[transition-state theory on rev-vdW-DF2//r2SCAN+rVV10 (no better than guessing on published processes)] bare molybdenum(110) versus amorphous SiO2, OH coverage 4.1 nm⁻², initial uptake of MoCl5 after the inhibitor N,N-dimethylaniline (100 Pa; a layer with a one-molecule gap in each cell wherever it stays), under 10 Pa of precursor (remark: this method missed its lab check on sticking probabilities; first steps on ideal surfaces, not a film's selectivity; one patch of a glass that a learned potential made; the slab has a lower form; this approach missed its lab check on selectivity; uptake on Mo(110) may be too high; uptake on SiO2 may be too low): decadic logarithm of the uptake rate ratio r(Mo(110))/r(SiO2) at 250 °C = 2.0, decadic logarithm of the uptake rate ratio r(Mo(110))/r(SiO2) at 400 °C = 2.5, decadic logarithm of the uptake rate ratio r(Mo(110))/r(SiO2) at 550 °C = 2.8